{"formula": "BeSO4", "sg": "R-3", "xc": "r2SCAN+rVV10", "bulk modulus [GPa]": 30}
{"formula": "NiRu", "sg": "Pmmn", "case": "(013) surface", "xc": "r²SCAN", "surface energy [J/m²]": 2.6}
{"formula": "rhombohedral ThY2KSb2Te2", "sg": "R3m", "xc": "r2SCAN+rVV10", "energy of formation [eV per atom]": -1.4}
{"formula": "CsKSi2", "sg": "I41/acd", "xc": "HISS", "calculated band gap by HISS [eV]": 1.94, "calculated excess of the least direct gap over the band gap by HISS [eV]": 0.18}
{"formula": "monoclinic Mg2As2O7 (magnesium diarsenate)", "sg": "C2", "xc": "r²SCAN", "shear modulus [GPa]": 54, "Young's modulus [GPa]": 141}
{"formula": "PdIrO4", "sg": "P2/m", "case": "(10-1) surface", "xc": "RPBE", "adsorption energy of Cl by RPBE [eV]": 0.55}
{"formula": "tetragonal GaTaSb", "sg": "P4/nmm", "xc": "r²SCAN", "shear modulus [GPa]": 89, "Young's modulus [GPa]": 219}
{"formula": "V8O15", "sg": "C2/m", "xc": "r²SCAN", "density [g/cm³]": 4.25, "energy above competing phases [meV/atom]": 93, "cohesive energy [eV/atom]": 6.04, "states at Fermi level [per eV per atom]": 0.25}
{"formula": "cubic Ni2V3Si(111) surface", "sg": "Fd-3m", "case": "ISPIN = 1", "xc": "GGA-PBEsol", "work function [eV]": 4.9}
{"formula": "tetragonal Hg3Y2Na2", "sg": "P4/mmm", "xc": "r2SCAN+rVV10", "energy of formation [eV per atom]": -0.4}
{"formula": "rhombohedral Be3Nb(01-12) surface", "sg": "R-3m", "xc": "r2SCAN+rVV10", "surface energy [J/m²]": 2.9}
{"formula": "KHf8C2N8", "sg": "P2/m", "xc": "r²SCAN", "net moment [μB per atom]": 0.0}
{"formula": "rhombohedral PmCeN2", "sg": "R-3m", "xc": "r²SCAN", "volume [Å³ per atom]": 16}
{"formula": "triclinic Ag31Pb2Cu16O64P15", "sg": "P1", "xc": "r²SCAN", "volume [Å³ per atom]": 13}
{"formula": "tetragonal InHg7Cu16BiSi7Te32", "sg": "P-42m", "xc": "HSEsol", "density [g/cm³]": 6.52, "energy above competing phases [meV/atom]": 27}
{"formula": "triclinic In14Ge6SeS28", "sg": "P-1", "xc": "r²SCAN", "energy of formation [eV per atom]": -0.5}